We ran r2SCAN+rVV10//rev-vdW-DF2 on the reaction CCH2OH* + O* → CCHOH* + OH* on the Ru(0001) surface (remark: the same calculation in rev-vdW-DF2 missed its lab check) and found that its activation barrier from the separately adsorbed reactants is 1.56 eV.

When the reaction CH2CHCH2* + O* → CH2CHCH* + OH* on the Ir(211) surface is calculated with optB88-vdW//rev-vdW-DF2 (remark: the same calculation in rev-vdW-DF2 missed its lab check), the activation barrier from the separately adsorbed reactants is 1.79 eV.

We ran optB88-vdW//rev-vdW-DF2 on the reaction MoH2Cp2* + H* → MoH2(Cp)* + CpH* on Si-terminated hexagonal MoSi2(10-11) (remark: the same calculation in rev-vdW-DF2 missed its lab check; DFT didn't follow the whole path) and found that its activation barrier from the separately adsorbed reactants is 1.39 eV.

We ran rev-vdW-DF2 on the reaction CH3CH(C)NCHCNC(CH2)CH2* + O* → CH3CH(C)NCHCNC(CH)CH2* + OH* on the Ni(111) surface (remark: this method missed its lab check) and found that its activation barrier from the separately adsorbed reactants is 1.68 eV.

When the reaction Mo((CH3)3CN)2Cl2* + Al* → Mo((CH3)3CN)2Cl* + AlCl* on Mo(110) is calculated with optB88-vdW//rev-vdW-DF2 (remark: the same calculation in rev-vdW-DF2 missed its lab check; the barrier may be far too high, as the path may not begin at the reactant's lowest pose; an earlier saddle may be higher), the activation barrier from the separately adsorbed reactants is 0.66 eV.

We ran r2SCAN+rVV10//rev-vdW-DF2 on the elementary step NH3* + Cl* ⟶ NH2* + HCl* on Al-terminated γ-phase TiAl(110) (remark: the same calculation in rev-vdW-DF2 missed its lab check; a lower minimum lies just before the saddle; the slab's lower magnetic state isn't used) and found that its activation barrier from the separately adsorbed reactants is 1.57 eV.

When the reaction Si2H6* + Cl* → SiH3SiH2* + HCl* on Si-terminated TaSi2(10-12) is calculated with r2SCAN+rVV10//rev-vdW-DF2 (remark: the same calculation in rev-vdW-DF2 missed its lab check; an adsorbate has partly split; a lower path, on which other bonds change too, may exist), the activation barrier from the separately adsorbed reactants is 2.45 eV.

We ran rev-vdW-DF2 on the reaction CH3C* + O* → CH2C* + OH* on the W(110) surface (remark: this method missed its lab check) and found that its activation barrier from the separately adsorbed reactants is 1.70 eV.

We ran RPBE//rev-vdW-DF2 on the reaction of adsorbed MoBr2 with adsorbed H to produce adsorbed MoBr and HBr on the Mo/N-terminated (001) surface of β-Mo2N (remark: the program warned about an electronic state; only an estimate, as no saddle converged) and found that its activation barrier from the separately adsorbed reactants is 2.56 eV.

We ran RPBE//rev-vdW-DF2 on the reaction step ScBr3* + Al(N(CH3)2)2* → ScBr2* + Al(N(CH3)2)2Br* on Al3Sc(111) with both Al and Sc in the terminating layer (remark: the top lies below the separated reactants or products) and found that its activation barrier from the separately adsorbed reactants is 0.92 eV.

We ran optB88-vdW//rev-vdW-DF2 on the reaction WOCl4* + H* → WOCl3* + HCl* on Si-terminated tetragonal WSi2(112) (remark: the same calculation in rev-vdW-DF2 missed its lab check; the saddle is only one stage's, and another may be higher; a lower path, on which other bonds change too, may exist; the barrier may be far too high, as the path may not begin at the reactant's lowest pose; DFT didn't follow the whole path) and found that its activation barrier from the separately adsorbed reactants is 2.01 eV.

When the reaction RhCl(CO)2* + Zn* → Rh(CO)2* + ZnCl* on Rh(111) is calculated with optB88-vdW//rev-vdW-DF2 (remark: the same calculation in rev-vdW-DF2 missed its lab check; close to its periodic image, so may depend on the cell's size; a lower path, on which other bonds change too, may exist), the activation barrier from the separately adsorbed reactants is 0.41 eV.